EAM (force field) predicts that B2 MgAu (space group Pm-3m, No. 221) ((111) biaxial strain, ε = -1.5%) has a lowest zone-centre optic mode frequency (negative when imaginary) of 247.8 cm-1.